- TiGeSi (P4/mmm, no. 123), on the lattice of WGeSi: HISS+SOC density of states within about 0.2 eV of the Fermi level 0.592 states/eV per atom
- Pt2TaSSe5 (P3m1, no. 156), at 1 GPa: rVV10 density of states within about 0.2 eV of the Fermi level 0.317 states/eV per atom
- InAu3 (Pmm2, no. 25), on the lattice of Au3Ag: GGA-PBEsol density of states within about 0.2 eV of the Fermi level 0.322 states/eV per atom, mean Fermi velocity 9.491 10⁵ m/s, Drude plasma energy (mean over directions) 7.531 eV, resistivity times mean free path, ρλ (mean over directions) 9.970 10⁻¹⁶ Ω m²
- BaZnGa3 (I-4m2): WC density of states within about 0.2 eV of the Fermi level 0.353 states/eV per atom
- Ru4VSc3 (P4/mmm, no. 123): r²SCAN density of states within about 0.2 eV of the Fermi level 0.424 states/eV per atom
- ZrNi2Si2 (I4/mmm), on the lattice of TaNi2Si2: HSE density of states within about 0.2 eV of the Fermi level 0.457 states/eV per atom
- Ir4Ni (R-3m): AM05 density of states within about 0.2 eV of the Fermi level 1.208 states/eV per atom
- MoW3 (Ama2, no. 40): HISS+SOC (remark: doubtful) density of states within about 0.2 eV of the Fermi level 0.201 states/eV per atom
- InSc4SiC2 (P-6m2, no. 187): r²SCAN density of states within about 0.2 eV of the Fermi level 0.371 states/eV per atom
- Ta2W3Ni (R-3m): mBEEF density of states within about 0.2 eV of the Fermi level 1.235 states/eV per atom
- Ru2N (R-3m), at 8 GPa: PBEsol+SOC density of states within about 0.2 eV of the Fermi level 1.022 states/eV per atom, mean Fermi velocity 4.396 10⁵ m/s
- PbTe3 (P4/mmm, no. 123): LDA (remark: doubtful) density of states within about 0.2 eV of the Fermi level 0.434 states/eV per atom, mean Fermi velocity 10.40 10⁵ m/s
- Au2HgPbTe4 (I-42m): OFR2 density of states within about 0.2 eV of the Fermi level 0.367 states/eV per atom
- Pb3SnC2Ge2 (Pmm2, no. 25): HSE density of states within about 0.2 eV of the Fermi level 0.209 states/eV per atom
- CuNi2Ru (P-6m2, no. 187), -0.75% uniaxial strain along [1-100]: GGA-PBEsol density of states within about 0.2 eV of the Fermi level 1.093 states/eV per atom, mean Fermi velocity 3.157 10⁵ m/s, Drude plasma energy (mean over directions) 6.024 eV, resistivity times mean free path, ρλ (mean over directions) 6.380 10⁻¹⁶ Ω m², energy relative to the unstrained cell 0.502 meV/atom, uniaxial stress, positive in tension -1.974 GPa
- ZrNbSe4 (P2/m): vdW-DF3-opt2 density of states within about 0.2 eV of the Fermi level 0.452 states/eV per atom